Calculated properties

bixbyite In2O3, complex of nitrogen incorporated on the oxygen sublattice and titanium incorporated on the indium sublattice (N_{O}–Ti_{In}), lowest formation energy configuration for each q / r²SCAN (remark: the supercell may bias an open shell's anisotropy; not checked against measurements) / minimum dE_f/dε over defect orientations for biaxial tensile strain in the (001) plane, q = +3, E_F at the VBM: -85 meV/% / maximum dE_f/dε over defect orientations for biaxial tensile strain in the (001) plane, q = +3, E_F at the VBM: 26 meV/% / strain derivative of the defect formation energy for uniaxial stress along [110] (tensile strain positive), charge state +3, E_F at the VBM, minimum over defect orientations: -33 meV/% / max ∂E_form/∂ε for [110] uniaxial stress, tension positive, maximum taken over orientations, charge state q = +3, ε_F = VBM: 19 meV/%
aqueous Ge(SiH3)(OH)2-SiH3 + OH⁻ reaction (Ge–Si cleavage, SiGe cluster model), extra explicit waters: 2, etchant: 1 M, mechanism: associative / ωB97M-V/SMD//B3LYP-D4 (remark: this method missed its lab check) / E_el(product complex) − E_el(separated reactants): -78.1 kJ/mol
CF2 adsorbed on AlN(10-10), with one OH on each top Al and one H on each top N, coverage 1.08 per nm², reacted: CHOF2 (with OH from the surface, on Al) / HSE06-D3//r2SCAN+rVV10 (remark: not checked against measurements; the surface is metastable, as it has a lower form; other products may be lower) / energy change on reactive adsorption of the gas-phase molecule (negative if exothermic): -1.48 eV
tetragonal Al3Nb [I4/mmm], complex of nitrogen at an interstitial site and a niobium monovacancy (N_{i}–V_{Nb}), Al3Ti-type structure / RPBE (remark: not checked against measurements) / ΔE_f relative to the most stable N site (Al-rich limit set by E_f = 0 for a native defect): 0.00 eV / ΔE_f relative to the most stable N site (Nb-rich limit set by E_f = 0 for a native defect): 1.66 eV / relative formation energy of N (most stable site = 0) at chemical potentials midway between the two limits: 0.23 eV
cubic Nb3Al [Pm-3n], free-standing 0.77 nm diameter [111] nanowire, 24 atoms per unit cell, composition Al6Nb18, T = 300 K, transport along the wire axis / PBEsol on rescaled r2SCAN geometries (remark: not checked against measurements; functionals differ widely on its moments; very sensitive to the Fermi level) / conductance in the ballistic limit: 5.40 G₀ / ballistic conductance per unit cross-sectional area: 0.906 ×10¹⁵ S/m² / ballistic conductance per unit area relative to bulk: 0.902 / σ/σ_bulk in the constant relaxation time approximation with τ = τ_bulk: 0.858
cubic ordered Mg0.25Zn0.75Se [P-43m], titanium incorporated on the zinc sublattice (Ti_{Zn}), alloy with an ordered atomic arrangement / HSE06 / nearest-neighbour Ti–Se distance, charge state +2: 2.39 Å / distance of the Ti atom from the lattice site, charge +2: 0.01 Å / nearest-neighbour Ti–Se distance, charge state +1: 2.48 Å / distance of the Ti atom from the lattice site, charge +1: 0.01 Å / nearest-neighbour Ti–Se distance, charge state 0: 2.57 Å / distance of the Ti atom from the lattice site, charge 0: 0.01 Å
monoclinic InGaZnO4 [P2/m], complex of nitrogen incorporated on the oxygen sublattice and hydrogen at an interstitial site (N_{O}–H_{i}), cation-ordered structure, O site coordinated by 2 Ga + 2 Zn, average distance 2.03 Å, total magnetic moment 1 μB for q = +3 and 0 μB for q = +2, metastable configuration for q = +2 / HSE06 (remark: one charge is never the lowest (negative U); the pair isn't bound at some charges; such barriers missed their lab check, and real ones can be far lower) / classical electron trapping barrier from configuration-coordinate potential energy curves, defect charge +3 before capture: 0.05 eV / electron capture barrier from Marcus theory (initial charge state +3): 0.08 eV / E_b,p (classical, CC diagram, q = +2 before capture): 0.03 eV / Marcus activation energy for hole capture by the defect in charge state +2: 0.04 eV
thermal ALD of CuAl on Al/Cu-terminated η2-CuAl(001) (axes b < c < a) from Cu(P(CH3)3)(acac), then Al(C2H5)3, doses: 10 Pa for 2 s then 100 Pa for 10 s, with 5 s purges, acac: acetylacetonate / a mean-field microkinetic model on optB88-vdW//rev-vdW-DF2 (worse than guessing on published processes) (remark: this model missed its lab check; growth from the precursor alone may be false; the model has no sink for the precursor's carbon, so any that stays limits growth; saturation is unsure, as dense layers rebuild the surface; no growth of CuAl, with solid C favoured; that may be false, as this functional puts deposition too far uphill; the co-reactant alone keeps depositing its own metal) / net GPC (Al, 300 °C): 0.00 atoms/nm² / net GPC (Cu, 300 °C): 0.00 atoms/nm² / net GPC (Al, 400 °C): 0.035 atoms/nm² / net GPC (Cu, 400 °C): 0.079 atoms/nm²
one C atom on suspended 1H-MoS2 monolayer with a closest-spaced top–bottom pair of S vacancies / HSE06-D3(BJ) on r2SCAN+rVV10 geometries (remark: r2SCAN+rVV10 missed the one such barrier measured; partly strain, at r2SCAN+rVV10's lattice constant) / energy at the translocation transition state referenced to the gas-phase atom: -7.99 eV
amorphous-phase GeSe2, one He atom, static geometry at the minimum-energy site of one simulation cell, centre 3.54 Å from the closest atom of the guest-free glass, closest contact He···Se = 3.54 Å / r2SCAN+rVV10 (remark: a learned potential made the glass) / Bader atomic charge Q(He): -0.02 e / greatest distance moved by any atom of the glass: 0.03 Å / strain energy E_strain of the host glass: 0.00 eV
amorphous-phase Ta3N5, reaction Ta-N + H2 → Ta-H + H-N of one molecule with one Ta-N bond, at one 2.2 Å bond picked for a low transition state, with the attacked Ta bonded to 6 N, and the leaving N to 4 Ta at angles of 96°, 98° and 160° to the bond, in the product / r2SCAN+rVV10 (remark: a learned potential made the glass; other bonds change too; the attacked bond doesn't fully break) / distance of the departing nitrogen atom from the attacked tantalum atom: 2.38 Å / distance of the molecule's attacking hydrogen atom from the attacked tantalum atom: 1.84 Å / H–H separation between the attacking and transferring atoms of the molecule: 2.22 Å / N···H distance (leaving atom to transferred atom): 1.03 Å
gaseous HfClBr3, name: tribromochlorohafnium / binary-encounter-Bethe (BEB) theory on G0W0 levels//ωB97X-D3(BJ) (remark: not checked against measurements) / maximum total electron-impact ionization cross section: 19.7 Å² / electron energy at the ionization cross section maximum: 64 eV
tetragonal ordered Ga0.5Al0.5Sb [P-4m2], niobium incorporated on the aluminum sublattice (Nb_{Al}), alloy with an ordered atomic arrangement / HSE06 / nearest-neighbour Nb–Sb distance, charge state 0: 2.73 Å / distance of the Nb atom from the lattice site, charge 0: 0.04 Å
amorphous In-Ga-Zn oxide (In:Ga:Zn = 2:1:1), O atom (bonded to 3 In and 1 Ga; 2.56 Å from the defect) at an O vacancy (charge +2; the missing O was bonded to 3 In and 1 Ga; nearest metals In at 2.2 Å, In at 2.3 Å, Ga at 2.4 Å, In at 2.5 Å and In at 3.3 Å) / r²SCAN (remark: not checked against measurements; a learned potential made the glass; without the cell's charged background, about 0.2 eV higher per unit of positive charge; with the core hole its sign may differ) / O 1s binding energy shift without final-state effects, relative to the O average in the defect-free film: 0.54 eV / initial-state oxygen 1s core-electron binding energy minus that of the same atom without the defect: 0.34 eV
w-Al0.67Sc0.33N(0001) capacitor (Mo(110) electrodes, shorted, V = 0), 8 cation planes thick, ordered alloy with zigzag chains of the rarer cation, bcc Mo strained to fit the film, abrupt single-domain model, with 1/3 N removed and 1/3 O added for each outermost cation at its top interface, polarized away from the top interface, planes counted from the interface that the polarization points away from / r2SCAN+rVV10 (remark: not checked against measurements) / average cation Bader charge in cation layer 1: 2.20 e / average cation Bader charge in cation layer 2: 2.23 e / average cation Bader charge in cation layer 3: 2.22 e / average cation Bader charge in cation layer 4: 2.22 e / average cation Bader charge in cation layer 5: 2.23 e / average cation Bader charge in cation layer 6: 2.23 e
transition state of the gas-phase abstraction reaction between SiCl(CH3)3 and CH3 to give Si(CH3)3 and CH3Cl, on the S = 1/2 spin surface / ωB97X-D3(BJ) / magnitude of the imaginary vibrational frequency: 358 cm^-1 / Hirshfeld partial charge summed over the first reactant's atoms: -0.04 e / net spin population on the first reactant fragment: 0.71
(0001)-oriented wurtzite-phase ZnO, surface-hydroxylated to 5.6 bridging OH groups/nm², C atom (in C7H19N2Sn; bonded to 3 H and N; one of 4 alike) of the adsorbed product of the step O-H* + Sn(iPr)(NMe2)3 → O-Sn(iPr)(NMe2)2* + HNMe2, surface coverage 0.92 nm⁻² / r2SCAN ΔSCF on r2SCAN+rVV10 geometries (remark: its lab check passed, but had no case like this; the slab has an unscreened polarization field; the slab's own field lowers the top's lines by roughly 0.2 eV against the substrate's; the product may have lower forms) / binding energy E_b of the carbon 1s level with respect to the vacuum level of the surface without adsorbates (calibrated to one measured line): 288.91 eV
orthorhombic Sb2Se3 [Pnma], Gd on Sb's site, on the 4c site with 6 Se neighbours at a mean 2.95 Å / DD-RSH-CAM (remark: the carriers may be the host's own; a charge may not be stable; 4f levels left out) / (2+/0) transition level above the valence band: 0.30 eV / (2+/0) transition level below the conduction band: 1.07 eV / (0/2-) transition level above the valence band: 1.34 eV / (0/2-) transition level below the conduction band: 0.03 eV
rutile GeO2 [P42/mnm], osmium incorporated on the germanium sublattice (Os_{Ge}), overall spin moment 0 μB when the defect charge is +2, 1 μB when it is +1 / r²SCAN (remark: such values missed their lab check) / Franck–Condon shift d_FC in charge state +2, from the geometry of charge state +1: 0.65 eV / Huang–Rhys S of the final charge state +2 after a vertical transition at the geometry of charge state +1: 8.6 / effective mode energy in charge state +2, one-dimensional +2/+1 configuration coordinate: 65 meV / Franck–Condon shift d_FC in charge state +1, from the geometry of charge state +2: 0.68 eV / Huang–Rhys S of the final charge state +1 after a vertical transition at the geometry of charge state +2: 8.8 / effective mode energy in charge state +1, one-dimensional +2/+1 configuration coordinate: 67 meV
zinc-blende GaP [F-43m], complex of cadmium incorporated on the gallium sublattice and a gallium monovacancy (Cd_{Ga}–V_{Ga}), q = -2 / r²SCAN (remark: such values missed their lab check, which had only other elements; one k-point can split like atoms by about 0.3 eV) / Ga 2p core-electron binding energy shift ΔCEBE referenced to defect-free bulk (initial-state model, mean of 2 atoms at a distance of 4.2 Å from the defect centre): -0.77 eV / P 2p initial-state CLS (binding-energy scale, perfect-crystal reference) of one atom at a distance of 4.2 Å from the defect centre: -0.71 eV / Ga 2p core-electron binding energy shift ΔCEBE referenced to defect-free bulk (initial-state model, mean of 2 atoms at a distance of 4.9 Å from the defect centre): -0.77 eV / Ga 2p initial-state CLS (binding-energy scale, perfect-crystal reference) of one atom at a distance of 5.3 Å from the defect centre: 0.30 eV
amorphous mixed oxide of indium, gallium and zinc in the atomic proportions 1:4:1, O atom (bonded to 2 In and 2 Ga; to 1 In and 2 Ga without the defect; 3.11 Å from the defect) at interstitial H (charge -1; as H on metal; nearest metals Ga at 1.8 Å, In at 1.9 Å, Ga at 2.8 Å, Ga at 3.0 Å and Zn at 3.2 Å) / r²SCAN (remark: not checked against measurements; a learned potential made the glass; usually not the lowest form at this charge; without the cell's charged background, about 0.2 eV higher per unit of positive charge; with the core hole its sign may differ) / O 1s binding energy shift without final-state effects, relative to the O average in the defect-free film: -0.18 eV / initial-state oxygen 1s core-electron binding energy minus that of the same atom without the defect: 0.13 eV
amorphous Ga-Zn mixed oxide with a molar Ga-to-Zn ratio of 2:1, Zn atom (bonded to 4 O at 1.95 to 2.04 Å), defect-free, melt-quenched sample 7 / r²SCAN (remark: such values missed their lab check; a learned potential made the glass) / C_Q(⁶⁷Zn): -15.8 MHz / EFG asymmetry parameter η: 0.21
reconstructed hydroxylated hexagonal La2O3(0001) with OH groups after adsorption of 3.3 HCl/nm², surface area of 1.20 nm² per cell / r2SCAN+rVV10 (remark: a rebuilt layer, which a real surface needn't reach) / E_vac(modified) − E_vac(unmodified), each relative to the potential deep in the slab: 1.58 eV
a single Co adatom on two layers of pseudomorphic Ir on Rh(111) / PBEsol (remark: the added element's arrangement is assumed) / adatom–Ir bond length (shortest) at the most stable site: 2.36 Å / perpendicular height over the clean surface's highest atom, in the most favorable site: 1.78 Å / net Bader charge at the lowest-energy adsorption site: 0.38 e / adatom local spin magnetic moment, magnitude, by Hirshfeld analysis at the energetically most favourable site: 1.96 μB / hcp-site energy referenced to the fcc site: -0.081 eV
gaseous Ga(CF3)2, name: bis(trifluoromethyl)gallium / G0W0@ωB97X-D3(BJ)//ωB97X-D3(BJ) (remark: not checked against measurements) / E_B of occupied level 7 (numbered from the HOMO, degenerate levels grouped): 15.8 eV / E_B of occupied level 8 (numbered from the HOMO, degenerate levels grouped): 16.8 eV / E_B of occupied level 9 (numbered from the HOMO, degenerate levels grouped): 19.1 eV / E_B of occupied level 10 (numbered from the HOMO, degenerate levels grouped): 19.9 eV / E_B of occupied level 11 (numbered from the HOMO, degenerate levels grouped): 20.0 eV / E_B of occupied level 12 (numbered from the HOMO, degenerate levels grouped): 20.0 eV
aqueous-phase scission of the silicon–oxygen bond in SiF3-OSi(OH)3 (a molecular model for SiO2) by HF, extra explicit waters: 6, etchant: 1 M, mechanism: associative / ωB97M-V/C-PCM//B3LYP-D4 (remark: this method missed its lab check) / Gibbs free energy change for forming the third intermediate (adduct) from the isolated reactants at 25 °C: -5.3 kJ/mol / Gibbs free energy of TS4 (Si–O cleavage and H transfer) relative to the separated reactants at 25 °C: 23.3 kJ/mol / relative free energy of the product complex (PC) at 25 °C, with the sum of the isolated reactants set to zero: 16.4 kJ/mol
inward diffusion of C at the Al-terminated NiAl(100) surface, 1.5 C atoms/nm², from its most stable site up to 2.15 Å deep to that 2.15 to 4.3 Å deep / r2SCAN+rVV10 on rescaled rev-vdW-DF2 geometries (remark: not checked against measurements; a host atom moved far off its site; metastable, as a structure with a displaced host atom lies lower; not the effective barrier, as the route passes a lower minimum that would trap the atom) / transition-state energy relative to the initial state, excluding zero-point energy: 0.73 eV
Ga2O3 with an amorphous structure, Ga atom (neighbours O at 1.84, 1.88 and 1.98 Å; H at 1.61 and 1.78 Å; nearest metal Ga at 3.06 Å; 1.58 Å from the defect) at an O vacancy holding two H (charge 0; as two H on metals; the missing O was bonded to 3 Ga; nearest metals Ga at 1.6 Å, Ga at 2.0 Å, Ga at 2.1 Å, Ga at 3.0 Å and Ga at 3.6 Å) / r2SCAN ΔSCF (remark: not checked against measurements; a learned potential made the glass) / Ga 2p core-level shift (CLS) from the mean Ga binding energy in the pristine film: -0.14 eV
F on O's site in amorphous Ga-Zn oxide (Ga:Zn = 5:1), at an O site originally bonded to Ga at 1.85 Å, Ga at 1.85 Å, Ga at 1.89 Å, Fermi level at the conduction band minimum, against ½F2 and ½O2 / HSE06 (relaxed in HSE06) (remark: a learned potential made the glass; not checked against measurements; one site in one model; it settled at another place or with other bonds) / E_f (q = +1): 0.58 eV
cubic Cu [Fm-3m], Ta-Ta pair (Ta on Cu's site), 108-atom host supercell / PBEsol on rescaled r2SCAN geometries (remark: not checked against measurements; the interaction reaches far, so further shells and periodic images may matter; only an order of magnitude, with no vibrational entropy) / equilibrium log₁₀[c_pair/(c_1 c_2)] in dilute solution at 100 °C (c_1 and c_2 for unpaired atoms, all concentrations per host atom): 3.6 / equilibrium log₁₀[c_pair/(c_1 c_2)] in dilute solution at 400 °C (c_1 and c_2 for unpaired atoms, all concentrations per host atom): 2.6
orthorhombic ZrSi2 [Cmcm], C49 (axes c < a < b), (100)-plane shear along [001], relaxed shear with all other stresses zero / r²SCAN / shear component of the Cauchy stress at an imposed shear strain of 1.4%: 1.74 GPa / shear component of the Cauchy stress at an imposed shear strain of 3.5%: 4.31 GPa / shear component of the Cauchy stress at an imposed shear strain of 7%: 8.33 GPa / shear component of the Cauchy stress at an imposed shear strain of 10.5%: 11.9 GPa
an extra Co atom in amorphous SnO2, Fermi level at mid-gap / r2SCAN+rVV10 on r2SCAN geometries (remark: not checked against measurements; a learned potential made the glass) / thermodynamically stable charge state: 2 e